First-principles data

HSE03 run on GeS, sheet finished: calculated widest DOS gap near the Fermi level E_F = 2.242 eV, calculated HOMO-LUMO gap = 2.242 eV
PBE+D3(BJ) run on TiSnS₂Se₂ (Cm, No. 8), ultrathin sheet, 3 layers (remark: doubtful) finished: work function φ = 5.9 eV
HSE06+D3(BJ) run on zincblende indium arsenide, neutral V_As center, 32-atom cell finished: calculated widest DOS gap near the Fermi level E_F = 0.908 eV, calculated HOMO-LUMO gap = 0.081 eV, largest atomic spin magnetic moment = 0.025 μ_B [observed: undoped InAs (sphalerite, F-43m): band gap 0.36 eV (at Γ)]
PBEsol run on B2NP (R3m), (11-20) surface, 4.3 Å film finished: work function φ = 5.5 eV